DFT results

## AlAs2Hf5Zr (space group Amm2)
rev-vdW-DF2 results
remark: doubtful: it includes the strain energy of another functional's geometry
E_f: -0.63 eV/atom

## Br2Cl4STl2 (space group I4/mmm)
DFT-HSE06 results
E_f: -0.48 eV/atom

## ScCoBC (space group Pmc21)
AM05 results
remark: doubtful: it includes the strain energy of another functional's geometry
E_f: -0.34 eV/atom

## AgTe2Tm (space group P-421m)
DFT-PBEsol results
E_f: -0.80 eV/atom